Simulation summary

With DFT-LDA, we obtain for CaLa2HfO6 [No. 14] a mean distance from the Ca site to its 6 nearest neighbours of 2.281 Å.